Computed values

a shorted capacitor of tetragonal (P4mm) BaTiO3 (001) between Pt(001) electrodes, 17 cation planes thick, ending in BaO, fcc Pt strained to fit the film, abrupt single-domain model, with Ca in place of all the outermost cations at its top interface, polarized away from the top interface | RPBE on r2SCAN+rVV10 geometries (remark: not checked against measurements) | E$_⊥$ in the film (normal to the film plane, negative if opposing P) 0.5 MV/cm
zirconium diboride (space group P6/mmm, No. 191), F interstitial migration, along the fastest diffusion direction, in the (001) plane | r2SCAN + harmonic transition-state theory (remark: not checked against measurements; most of the impurity would be trapped at vacancies, so a measured diffusivity would be lower) | base-10 logarithm of the diffusivity D (m²/s) at 100 °C -24.0 | base-10 logarithm of the diffusivity D (m²/s) at 400 °C -16.2 | base-10 logarithm of the diffusivity D (m²/s) at 800 °C -12.5 | apparent activation energy of the diffusion coefficient at 400 °C 1.31 eV | log10 of the diffusion pre-exponential factor D$_0$ (m²/s) at 400 °C -6.3
non-crystalline In–Ga–Zn oxide with [In]:[Ga]:[Zn] = 3:1:1, O atom (bonded to 3 In and 1 Ga; 3.95 Å from the defect) at interstitial H (charge -1; as a hydroxyl; nearest metals In at 2.7 Å, In at 2.7 Å, In at 2.7 Å, In at 2.8 Å and Ga at 3.1 Å) | r²SCAN (remark: such values missed their lab check; a learned potential made the glass; metals trap two of the electrons, and in HSE06 such forms are almost never as stable as charge +1; includes a lasting rearrangement of the glass) | oxygen-17 quadrupolar coupling C_Q 2.98 MHz | quadrupolar asymmetry parameter η$_Q$ 0.74
LaCl$_3$ (10$\bar{1}$0) surface, reaction La* + 3 Cl* + 2 CH3SH(g) → La vacancy + LaCl(SCH3)2(g) + 2 HCl(g) at a top La atom (originally bonded to 8 Cl), A = 1.96 nm² per surface cell | HSE06-D3(BJ)//r2SCAN+rVV10 (remark: r2SCAN+rVV10 missed its lab check on which materials etch) | overall reaction energy per removed atom 6.76 eV